Calculated properties

a-Ge₂₂Se₄₇Te₃₁ | r²SCAN (remark: a learned potential made the glass) | static relative permittivity: 17.1
amorphous Hf47Ti29Lu24 oxide | r²SCAN (remark: a learned potential made the glass) | static relative permittivity: 21.8
a-AlSiOxNy (Al:Si = 80:20, O:N = 82:18) | r²SCAN (remark: a learned potential made the glass) | static relative permittivity: 8.68
a-La₀.₄Zr₀.₃₇Hf₀.₂₃O₁.₈ | r²SCAN (remark: a learned potential made the glass) | static relative permittivity: 23.6
a-SiYOxNy (Si:Y = 76:24, O:N = 46:54) | r²SCAN (remark: a learned potential made the glass) | static relative permittivity: 10.9
a-La₀.₈₈Si₀.₁₂O₁.₅₆ | r²SCAN (remark: a learned potential made the glass) | static relative permittivity: 23.7
amorphous Ta93Lu7 oxide | r²SCAN (remark: a learned potential made the glass) | static relative permittivity: 18.5
a-ZrAlSiOxNy (Zr:Al:Si = 55:25:20, O:N = 72:28) | r²SCAN (remark: a learned potential made the glass) | static relative permittivity: 17.4
a-SiBOxNy (Si:B = 58:42, O:N = 84:16) | r²SCAN (remark: a learned potential made the glass) | static relative permittivity: 4.27
a-ZrAlScOxNy (Zr:Al:Sc = 81:13:6, O:N = 80:20) | r²SCAN (remark: a learned potential made the glass) | static relative permittivity: 24.2
a-As₄₁Ge₂₈Se₃₁ | r²SCAN (remark: a learned potential made the glass) | static relative permittivity: 13.6
a-Ge₃₀Se₃₀Sn₁₁Te₂₉ | r²SCAN (remark: a learned potential made the glass) | static relative permittivity: 27.3